DFT results

Within PET-OMat-S+D3(BJ) (machine-learned potential), trigonal AlInP<sub>2</sub> [P3m1] (at 4 GPa) (remark: without LO-TO splitting) is found to have a highest-frequency Γ mode without LO–TO splitting of 445 cm-1.
rhombohedral AsBeK<sub>2</sub>PRb<sub>2</sub> [R3m] was studied in GGA-PBEsol, where its average electron effective mass equals 0.27 m0.